Simulation summary

r2SCAN run on (100) tetragonal BiScO4 surface in I41md, #109 finished: adsorption energy of atomic hydrogen on a surface anion = -2.36 eV
r2SCAN run on NaCa3CoO6 in R-3c, (11-20) surface, on: anion finished: adsorption energy of atomic hydrogen on a surface anion = -2.08 eV
r2SCAN run on (001) monoclinic Lu2CrO6 surface in C2/c, #15, on: anion finished: adsorption energy of atomic hydrogen on a surface anion = -2.80 eV
r2SCAN+U run on (111) monoclinic YW2MoO8 surface in P2/c, #13 finished: adsorption energy of atomic hydrogen on a surface anion = 0.18 eV
r2SCAN run on (001) monoclinic Na3LiNiSn4O12 surface in P2/m, #10, on: anion finished: adsorption energy of atomic hydrogen on a surface anion = -1.21 eV
r2SCAN run on (110) tetragonal Pb2HfO6 surface in P42/mnm, #136, on: anion finished: adsorption energy of atomic hydrogen on a surface anion = -2.27 eV
r2SCAN run on (100) monoclinic dilead trioxide surface in P21/c, #14 finished: adsorption energy of atomic hydrogen on a surface anion = -1.13 eV
r2SCAN+U run on (01-1) triclinic LiFeB2O5 surface in P-1, #2, on: anion finished: adsorption energy of atomic hydrogen on a surface anion = -1.06 eV
r2SCAN run on (001) monoclinic K3NaFe2O8 surface in C2/c, #15, on: anion finished: adsorption energy of atomic hydrogen on a surface anion = -1.09 eV
r2SCAN run on (100) cubic Ra2CeOsO6 surface in Fm-3m, #225, on: anion finished: adsorption energy of atomic hydrogen on a surface anion = -1.15 eV
r2SCAN+U run on (100) triclinic Rb7Mo3O13 surface in P-1, #2, on: anion finished: adsorption energy of atomic hydrogen on a surface anion = -2.76 eV
r2SCAN+U run on (101) triclinic AgV2O6 surface in P-1, #2, on: anion finished: adsorption energy of atomic hydrogen on a surface anion = -1.83 eV